First-principles data

gaseous AsH2(NiPr2), name: (diisopropylamino)arsine; ωB97M-V without VV10//ωB97X-D3(BJ); dipole moment 0.95 D